DFT results

- IrRuSi₂ (110) surface in P4/mmm, No. 123, t_film = 6.3 Å: GGA-PBEsol work function 5.0 eV
- B1 titanium carbide (110) surface, t_film = 15.3 Å: vdW-DF work function 3.8 eV; vs expt.: work function = 3.7 eV ((110) face)